DFT results

According to r2SCAN+rVV10, Ti5Ni3 in P4/mmm, No. 123 has a density of states within about 0.4 eV of the Fermi level of 0.982 states/eV per atom.
According to rev-vdW-DF2, a Sn-for-Al substitution (Sn_Al) in RuNiGaAl in Pmmm, No. 47 (site fraction 1/8) has a density of states within about 0.4 eV of the Fermi level of 0.379 states/eV per atom.
At the r2SCAN+D3(BJ)-ATM level, a neutral native Mg interstitial (Mg_i) in SrMg4La in F-43m, No. 216 (supercell of 24 atoms) shows a density of states within about 0.4 eV of the Fermi level of 0.714 states/eV per atom.
At the WC level, a Pb-for-Zr substitution (Pb_Zr) (site 2 of 2) in Zr3SiO in Cmcm, No. 63 (doped with 16.7% lead) shows a density of states within about 0.4 eV of the Fermi level of 0.549 states/eV per atom.
According to SG4, Nb5MoSn2 in P-4m2, No. 115 has a density of states within about 0.4 eV of the Fermi level of 1.024 states/eV per atom.
According to r2SCAN, WSn3S5Se3 in Cm, No. 8 has a density of states within about 0.4 eV of the Fermi level of 0.388 states/eV per atom.
At the BEEF-vdW level, monoclinic CoGe shows a density of states within about 0.4 eV of the Fermi level of 0.735 states/eV per atom.
At the PBEsol level, a Mo-for-Cr substitution (Mo_Cr) (next to 8 Au and 4 Cr) in Cr3Au5 in Cmmm, No. 65 (site fraction 1/12) (remark: not the ground state; doubtful) shows a density of states within about 0.4 eV of the Fermi level of 0.790 states/eV per atom, a spin polarisation near the Fermi level of 35.40 %, a net spin moment of the cell of 40.85 μB and a largest spin moment on one atom of 3.597 μB.
According to WC, an Ag-for-Rh substitution (Ag_Rh) in Y2RhSi2 in C2/m, No. 12 (site fraction 1/6) has a density of states within about 0.4 eV of the Fermi level of 0.635 states/eV per atom.
At the HSE12s level, a neutral native Ba interstitial (Ba_i) in Ba3TaSn2O9 in P4/mmm, No. 123 (supercell of 30 atoms) shows a density of states within about 0.4 eV of the Fermi level of 0.158 states/eV per atom.
At the PBEsol level, a neutral Zn-on-Cu antisite (next to 6 Cu, 5 La and 1 Zn) in La3Cu8Zn in P3m1 (36-atom cell) shows a density of states within about 0.4 eV of the Fermi level of 0.570 states/eV per atom.
At the r2SCAN level, Ca2CuFeO3Se in P4/nmm, No. 129 shows a density of states within about 0.4 eV of the Fermi level of 0.145 states/eV per atom, a spin polarisation near the Fermi level of -41.18 %, a shear modulus (Hill average) of 52.05 GPa, a Young's modulus (Hill average) of 132.5 GPa, an elastic constant C11 of 178.9 GPa and an elastic constant C12 of 74.77 GPa.
According to PBEsol, a neutral Sb vacancy in La6SnSb in P4/mmm (32-atom cell) has a density of states within about 0.4 eV of the Fermi level of 1.212 states/eV per atom.
According to AM05, Pt2Ge in P31m, No. 157 has a density of states within about 0.4 eV of the Fermi level of 0.215 states/eV per atom.
At the optB88-vdW level, a neutral C interstitial in SrMoNiP2 in I-4m2 (25-atom cell) shows a density of states within about 0.4 eV of the Fermi level of 0.469 states/eV per atom.
According to r2SCAN, a Se-for-P substitution (Se_P) (site 1 of 2) in La5P4S in C2/m, No. 12 (site fraction 1/12) has a density of states within about 0.4 eV of the Fermi level of 0.274 states/eV per atom.
At the HSE06 level, a P-for-Sb substitution (P_Sb) (8-fold site) in CaZn2Sb2 in Amm2, No. 38 (site fraction 1/12) shows a density of states within about 0.4 eV of the Fermi level of 0.055 states/eV per atom.
At the PBEsol level, Fe5Ni7 in Cmmm, No. 65 shows a density of states within about 0.4 eV of the Fermi level of 1.143 states/eV per atom, a spin polarisation near the Fermi level of -32.96 % and a largest spin moment on one atom of 2.640 μB.
At the LDA (VWN) level, Li3MgO in R-3m, No. 166 shows a density of states within about 0.4 eV of the Fermi level of 0.410 states/eV per atom.
At the r2SCAN level, a neutral Pt vacancy in TiMo5PtAl in Pmm2 (32-atom cell) shows a density of states within about 0.4 eV of the Fermi level of 0.894 states/eV per atom.
According to PBEsol, Pd6Al5 in Immm has a density of states within about 0.4 eV of the Fermi level of 0.369 states/eV per atom, a shear modulus (Hill average) of 42.99 GPa, a Young's modulus (Hill average) of 117.8 GPa, a Poisson's ratio (Hill average) of 0.371, a longitudinal speed of sound in a polycrystal of 5.127 km/s and a transverse speed of sound in a polycrystal of 2.324 km/s.
According to HSE06, VB in Pnma, No. 62 has a density of states within about 0.4 eV of the Fermi level of 0.186 states/eV per atom, a shear modulus (Hill average) of 263.3 GPa, a Young's modulus (Hill average) of 613.4 GPa, a Poisson's ratio (Hill average) of 0.165, a longitudinal speed of sound in a polycrystal of 10.63 km/s and a transverse speed of sound in a polycrystal of 6.735 km/s.
According to SCAN+rVV10, a Co-for-Pt substitution (Co_Pt) in A15 Mo3Pt (site fraction 1/8) has a density of states within about 0.4 eV of the Fermi level of 0.973 states/eV per atom, a spin polarisation near the Fermi level of -6.41 %, a net spin moment of the cell of 2.783 μB and a largest spin moment on one atom of 1.845 μB.
At the HSE06 level, Pt substituting for Co in CoAl11 in P-3m1 (1 in 4) shows a density of states within about 0.4 eV of the Fermi level of 0.341 states/eV per atom, a spin polarisation near the Fermi level of -0.25 % and a largest spin moment on one atom of 1.465 μB.